NbTa4Mo4 in Imm2 / GGA-PBEsol / density of electronic states g(E) within roughly 0.4 eV on either side of the Fermi level 0.759 states/eV per atom / G_Hill 88.11 GPa / polycrystalline Young's modulus (Hill) 235.0 GPa / max. Γ phonon freq. (computed cell) 239.4 cm⁻¹ / formation energy referenced to the I4/mmm phases of NbMo8 and NbTa8 -130.2 meV/atom / ν (Hill average) 0.334
ordered Mg0.2Zn0.8Sc in P4/mmm, zirconium-on-scandium substitution (Zr_Sc) (site 3 of 3), substitution level 1/20 / r²SCAN / density of electronic states g(E) within roughly 0.4 eV on either side of the Fermi level 0.787 states/eV per atom
In4Al4As5Sb3 in Cm, neutral Al-on-As antisite (site 3 of 5), 32-atom cell, from the pure elements / PET-OMAD-S (machine-learned potential) / defect formation enthalpy ΔHf 1.94 eV
In2Ga2Se5Te in Cm / r2SCAN+D3(BJ) / a 19.77 angstrom / unit-cell parameter b 3.973 angstrom / length of lattice vector c 6.884 angstrom / mass density 5.518 g/cm^3 / average nearest-neighbour interatomic distance 2.499 angstrom / angle β between the conventional lattice vectors a and c 97.11 degrees
magnesium orthosilicate in Cmc21, gallium-on-magnesium substitution (Ga_Mg) (6-fold site), substitution level 1/12 / TM / total magnetic moment per cell 0.962 μ_B / maximum local spin moment 0.396 μ_B
CuTa2O6 in Immm / HISS / theoretical ε(lowest unoccupied) − ε(highest occupied) 3.992 eV / maximum local spin moment 0.787 μ_B
chalcopyrite copper indium telluride, lead-on-indium substitution (Pb_In), substitution level 1/8 / r²SCAN / average bond length at the dopant site (4 nearest neighbors) 3.012 angstrom / ΔV/V (per-atom volumes) 1.303 %
Li9NS3 in Pm-3m, cobalt-on-lithium substitution (Co_Li) (8-fold site), substitution level 1/36 / HISS / theoretical largest eigenvalue gap in the neighborhood of the Fermi level 2.709 eV / theoretical ε(lowest unoccupied) − ε(highest occupied) 2.709 eV / total magnetic moment per cell 2 μ_B / maximum local spin moment 1.814 μ_B
Rh3Pt in I4/mmm, (1 0 0) face, slab thickness = 5.7 Å / GGA-PBEsol / E_vac − EF 5.24 eV
CaSb2F12, neutral missing fluorine atom (v_F) (site 5 of 6) in a sheet, calculated in a cell of 30 atoms / SOGGA (remark: doubtful) / electron affinity (EA) 6.90 eV
SrMnF6 in R-3m, sulfur-on-fluorine substitution (S_F), substitution level 1/24 / HSE / maximum local spin moment 2.781 μ_B
Sc4PdNi3 in R-3m / HSE / theoretical band gap Eg 0.00 eV
IrIn6Se2S in P1 / SevenNet-l3i5 (machine-learned potential) / compression modulus 29 GPa
Rb2SrSn2Se4 in C2/m, I substituting for Se (7-fold site), 1 in 12 / N12 (remark: doubtful: it includes the strain energy of another functional's geometry) / energy of substitution 0.81 eV
Ti2Rh3, (001) film, about 8 Å thick, with Ni for the outermost Rh / r2SCAN+SOC / density of electronic states g(E) within roughly 0.2 eV on either side of the Fermi level 1.176 states/eV per atom
HfZrVN3 in Imm2, (0 1 0) face, slab thickness = 6.7 Å / SevenNet-l3i5 (machine-learned potential) / surface formation energy 1.38 J m-2